First-principles data

Task: estimate the r²SCAN+rVV10 result for the band of the bend of OH bonded to Si (mixed with the motion of the slab's own bonds; one mode per cell) at the reacting site after the step O-SiMe3* + SiH2Cl2 → O-SiH2Cl* + SiMe3Cl (earlier: SiMe3(NMe2) binds at O-H and loses NMe2 as HNMe2) on alpha-cristobalite SiO<sub>2</sub> (101) surface carrying 4.9 × 10¹⁴ single silanols/cm² (1.6 nm² cell) (remark: such values missed their lab check in r2SCAN+rVV10; the product may have lower forms; less sure, as it couples to atoms that were held).
Answer: ω<sub>harm</sub> 857 1/cm

Task: estimate the RPBE at r²SCAN's lattice result for a gallium–nitrogen defect pair (Ga<sub>Zr</sub>–N<sub>O</sub>) in monoclinic zirconium dioxide (charge +4, at a 3-fold site of O, C1 symmetry, local vibrational mode: the 3rd highest of 3) (remark: its lab check passed, but had no case like this; the structure may be metastable in r2SCAN; may lie within the host's longitudinal optical band).
Answer: harmonic vibrational wavenumber 807 1/cm

Q: What does PBEsol give for the band of the symmetric In-C stretch of CH3 bonded to In (one mode per cell) at the reacting site after the step InMe3 → InMe2* + Me* on bare Ru(0001) (1.0 nm² cell) (remark: such values missed their lab check in r2SCAN+rVV10; the product may have lower forms)?
A: The ω<sub>harm</sub> is 452 1/cm.

Task: estimate the rev-vdW-DF2 result for the band of the Si-As stretch of AsH2 bonded to Si (mixed with the motion of the slab's own bonds; one mode per cell) at the reacting site after the step AsH3(g) → AsH2* + H* (at the two atoms of one dimer (bare Si and bare Sn)) on bare silicon (001) surface with a 2×1 reconstruction (2.4 nm² cell) (remark: the product may have lower forms; less sure, as it couples to atoms that were held).
Answer: ω<sub>harm</sub> 381 1/cm

Task: estimate the PBEsol result for the band of the antisymmetric Si-N stretch of NH bonded to two Si (2 modes per cell) at the reacting site before the step N-H* + HfBr4 → N-HfBr3* + HBr on β-Si<sub>3</sub>N<sub>4</sub>(0001) functionalized with NH<sub>2</sub> at 6.0/nm² and NH at 6.0/nm² (1.5 nm² cell) (remark: such values missed their lab check in r2SCAN+rVV10; less sure, as it couples to atoms that were held).
Answer: intensity-weighted average harmonic wavenumber 930 1/cm

Task: estimate the r2SCAN result for an oxygen–oxygen defect pair (O<sub>Se</sub>–O<sub>Se</sub>) in 2H-tungsten diselenide (2H polytype, at the measured lattice, charge 0, D3h symmetry, local vibrational mode: the 3rd highest of 4, shared by the defect's O and O, 2-fold degenerate).
Answer: harmonic vibrational wavenumber 482 1/cm and harmonic wavenumber ν̃ of the doubly ¹⁸O-labelled defect (both ¹⁶O replaced) 456 1/cm

Q: What does r²SCAN+rVV10 give for the band of the Ga-O stretch of O bonded to Ga and Mo (mixed with the Mo-O stretch of O bonded to Ga and Mo; one mode per cell) at the reacting site before the step O-MoO2Cl* + H2O → O-MoO2(OH)* + HCl (earlier: MoO2Cl2 binds at O-H and loses Cl as HCl) on amorphous InGaZnO4 with 6.9 OH per nm² (1.2 nm² cell) (remark: such values missed their lab check in r2SCAN+rVV10; one small patch, and a learned potential made the glass; less sure, as it couples to atoms that were held)?
A: The ω<sub>harm</sub> is 484 1/cm and the harmonic band position after H → D exchange is 479 1/cm.

Q: What does rev-vdW-DF2 give for the band of the Ge-H stretch of GeH bonded to three Ge (one mode per cell) at the reacting site after the step PH3(g) → PH2* + H* (at the two atoms of one dimer (bare Ge and bare Ge)) on bare germanium (001) surface with a 2×1 reconstruction (2.6 nm² cell) (remark: the product may have lower forms)?
A: The ω<sub>harm</sub> is 1955 1/cm.

Q: What does r²SCAN+rVV10 give for the band of the bend of CH bonded to two C and Ru (mixed with the C-C stretch of CH bonded to two C and Ru; the highest in wavenumber of 6 such; 2 modes per cell) at the reacting site after the step RuCp2 → Ru(C5H5)* + C5H5* on bare iridium (111) substrate (1.0 nm² cell) (remark: such values missed their lab check in r2SCAN+rVV10; the product may have lower forms)?
A: The intensity-weighted average harmonic wavenumber is 1441 1/cm and the harmonic band position after H → D exchange is 1321 1/cm.

Task: estimate the RPBE at r²SCAN's lattice result for B on Ga's site next to O on N's site in wurtzite GaN (P63mc) (charge +1, Cs symmetry, local vibrational mode: the highest of 10).
Answer: harmonic vibrational wavenumber 947 1/cm

Task: estimate the r²SCAN+rVV10 result for a loss peak (mostly the symmetric stretch of H bonded to Mo and Si; the lower in wavenumber of 2 such) in the infrared difference spectrum (after less before, reacting groups only, field normal to the surface, 20 cm-1 line width) of the step SiH2Cl* → SiH2* + Cl* (earlier: SiH2Cl2 dissociates at its bond to Cl) on bare molybdenum (110) substrate (1.1 nm² cell) (remark: such values missed their lab check in r2SCAN+rVV10; the product may have lower forms).
Answer: ω<sub>harm</sub> 1512 1/cm

Q: What does RPBE at r²SCAN's lattice give for a carbon atom occupying an aluminum lattice site in wurtzite aluminum nitride (P6<sub>3</sub>mc) (charge 0, Cs symmetry, local vibrational mode: the 3rd highest of 3, mostly of atoms other than the defect's C, in a phonon gap) (remark: its lab check passed, but had no case like this)?
A: The harmonic vibrational wavenumber is 586 1/cm.

Q: What does HSE06 at r²SCAN's lattice give for Ga on As's site next to N on As's site in zinc-blende GaAs (F-43m) (charge 0, Cs symmetry, local vibrational mode: the 3rd highest of 3) (remark: the ground state's spin is unsure; another spin is lower in r2SCAN)?
A: The vibrational wavenumber in the harmonic approximation using a cell with 64 sites and a single k point is 466 1/cm.

Task: estimate the rev-vdW-DF2 result for the band of the Si-H stretch of SiH bonded to two Ge and Si (one mode per cell) at the reacting site after the step AsH3(g) → AsH2* + H* (at the two atoms of one dimer (bare Si and bare Si)) on clean Si<sub>0.25</sub>Ge<sub>0.75</sub>(001)-2×1 (2.5 nm² cell) (remark: the product may have lower forms).
Answer: ω<sub>harm</sub> 2077 1/cm

Task: estimate the RPBE at r²SCAN's lattice result for a vacancy–hydrogen defect pair (Vac<sub>Zr</sub>–H<sub>i</sub>) in zircon-type ZrSiO<sub>4</sub> (charge -1, C1 symmetry, local vibrational mode: the highest of 3, mainly a stretch of O-H).
Answer: harmonic vibrational wavenumber 3441 1/cm

Q: What does PBEsol at r²SCAN's lattice give for a zirconium–oxygen defect pair (Zr<sub>Y</sub>–O<sub>i</sub>) in bixbyite yttria (charge -1, C1 symmetry, local vibrational mode: the 2nd highest of 3) (remark: its lab check passed, but had no case like this; may lie within the host's longitudinal optical band)?
A: The harmonic vibrational wavenumber is 611 1/cm.

Q: What does rev-vdW-DF2 give for the band of the rock of CH2 bonded to C and Si (mixed with the rock of CH3 bonded to C; rock of CH2 bonded to two C; the higher in wavenumber of 2 such; one mode per cell) at the reacting site after the step O-H* + Si(nPr)Cl3 → O-Si(nPr)Cl2* + HCl on hydroxylated α-Al2O3(0001), with 15.3 bridging OH per nm² (1.4 nm² cell) (remark: such values missed their lab check in r2SCAN+rVV10; the product may have lower forms)?
A: The ω<sub>harm</sub> is 790 1/cm.

Q: What does r²SCAN+rVV10 give for the band of the bend of OH bonded to two Hf (the 2nd highest in wavenumber of 3 such; one mode per cell) at the reacting site after the step O-H* + HfCl4 → O-HfCl3* + HCl on OH-covered monoclinic HfO<sub>2</sub>(-111) (2.3 terminal OH nm⁻², 2.3 bridging OH nm⁻²) (1.3 nm² cell) (remark: such values missed their lab check in r2SCAN+rVV10; the product may have lower forms)?
A: The ω<sub>harm</sub> is 934 1/cm and the harmonic band position after H → D exchange is 673 1/cm.

Task: estimate the HSE06 at r²SCAN's lattice result for a nitrogen–sodium defect pair (N<sub>O</sub>–Na<sub>Mg</sub>) in periclase (magnesia) (charge +4, Cs symmetry, local vibrational mode: the highest of 3) (remark: its lab check passed, but had no case like this).
Answer: harmonic vibrational wavenumber 1010 1/cm

Q: What does PBEsol at r²SCAN's lattice give for an aluminum–carbon defect pair (Al<sub>Si</sub>–C<sub>i</sub>) in 4H-silicon carbide (4H polytype, charge +3, Cs symmetry, local vibrational mode: the 2nd highest of 7 found about its light atoms, mostly of atoms other than the defect's C and Al) (remark: further local modes may be missing)?
A: The harmonic vibrational wavenumber is 1059 1/cm.

Task: estimate the PBEsol result for the band of the antisymmetric C-H stretch of CH3 bonded to N (4 modes per cell) at the reacting site after the step SiMe3(NMe2) → SiMe3* + NMe2* on bare copper (110) substrate (1.1 nm² cell) (remark: such values missed their lab check in r2SCAN+rVV10; the product may have lower forms).
Answer: intensity-weighted average harmonic wavenumber 2924 1/cm